tetragonal PbTiO3 (P4mm), germanium incorporated on the oxygen sublattice (1-fold site), 1 in 18 | hybrid DFT (HSE06) | calculated widest gap near the Fermi level: 0.883 eV | calculated gap between filled and empty levels: 0.883 eV | net spin moment of the cell: 2 μB | largest spin moment on one atom: 0.519 μB